compound	space group	system	theory	ionization potential [eV]
(010)-oriented Ga3P2As surface	#44	5.9 Å slab	RPBE	5.08